Simulation summary

Compound, Space group, Method, Bulk modulus B [GPa]
ZnAl2GeAs4, "I-42m, no. 121", DFT-r2SCAN, 73